Computed values

Calculations on a neutral missing aluminum atom (VAl) in Hf$_{2}$RuAl$_{3}$ [R-3m] (24 atoms/cell) with HSEsol yield a density of states N(E) averaged over approximately E$_{F}$ ± 0.4 eV of 0.620 states/eV per atom.
Calculations on gold replacing rhodium (AuRh) (next to 2 Al and 10 Rh) in Rh$_{7}$Al [Fm-3m] (substitution level 1/28) with HSE03 yield a density of states N(E) averaged over approximately E$_{F}$ ± 0.4 eV of 0.700 states/eV per atom.
With DFT-PBEsol, we obtain for a neutral Cu-on-Po antisite in Ba2CuPoO6 [Fm-3m] (40-atom cell) a density of states N(E) averaged over approximately E$_{F}$ ± 0.4 eV of 0.451 states/eV per atom.
Calculations on rock salt scandium monoselenide [Fm-3m] with r²SCAN+SOC yield a density of states N(E) averaged over approximately E$_{F}$ ± 0.4 eV of 0.619 states/eV per atom.
Calculations on nitrogen replacing carbon (NC) in ordered Ta$_{2}$Ga$_{0.5}$Al$_{0.5}$C [P-6m2] (substitution level 1/8) with DFT-PBEsol yield a density of states N(E) averaged over approximately E$_{F}$ ± 0.4 eV of 0.348 states/eV per atom.
Calculations on ZrNi$_{2}$Si$_{2}$ [I4/mmm] with MS-B86bl yield a density of states N(E) averaged over approximately E$_{F}$ ± 0.4 eV of 0.590 states/eV per atom.
Calculations on Sr4Pt2Pd [R-3m] with DFT (LDA) yield a density of states N(E) averaged over approximately E$_{F}$ ± 0.4 eV of 0.328 states/eV per atom.
With DFT-PBEsol, we obtain for a neutral V vacancy in YMnVSi2 [I-4m2] (25-atom cell) (remark: doubtful) a density of states N(E) averaged over approximately E$_{F}$ ± 0.4 eV of 0.606 states/eV per atom, a spin polarisation of the electronic states near the Fermi level of -9.65 %, a M$_{tot}$ per cell of 5.318 μ_B and a largest atomic spin magnetic moment of 1.723 μ_B.
Calculations on Zr$_{2}$Al [Cmcm] with N12 yield a density of states N(E) averaged over approximately E$_{F}$ ± 0.4 eV of 0.948 states/eV per atom.
With r²SCAN-L, we obtain for ordered Sc$_{2}$Mg$_{0.75}$Zn$_{0.25}$Ga [Pm-3m] a density of states N(E) averaged over approximately E$_{F}$ ± 0.4 eV of 0.674 states/eV per atom.
With HISS, we obtain for germanium replacing aluminum (GeAl) in Sc$_{3}$AlO [Pm-3m] (substitution level 1/8) a density of states N(E) averaged over approximately E$_{F}$ ± 0.4 eV of 0.597 states/eV per atom.
With OFR2, we obtain for a neutral tellurium self-interstitial (Te$_{\mathrm{i}}$) in Co$_{2}$PtTe$_{4}$ [Fd-3m] (28 atoms/cell) a density of states N(E) averaged over approximately E$_{F}$ ± 0.4 eV of 0.448 states/eV per atom.
With DFT (LDA), we obtain for lead replacing scandium (PbSc) (3-fold site) in Sc$_{2}$Ge$_{3}$S$_{3}$Te$_{3}$ [R3m] (substitution level 1/6) a density of states N(E) averaged over approximately E$_{F}$ ± 0.4 eV of 0.172 states/eV per atom.
With DFT-r2SCAN, we obtain for nickel replacing gold (NiAu) (next to 11 Au, 1 Pt and 1 Sr) in SrPtAu$_{11}$ [P-1] (substitution level 1/22) a density of states N(E) averaged over approximately E$_{F}$ ± 0.4 eV of 0.369 states/eV per atom.
With DFT-PBEsol, we obtain for a neutral Si vacancy in HfTiSi [Pnma] (24-atom cell) a density of states N(E) averaged over approximately E$_{F}$ ± 0.4 eV of 1.012 states/eV per atom.
Calculations on zinc replacing aluminum (ZnAl) in Rh$_{5}$Al [Cmmm] (substitution level 1/6) with DFT-HSE06 yield a density of states N(E) averaged over approximately E$_{F}$ ± 0.4 eV of 0.756 states/eV per atom.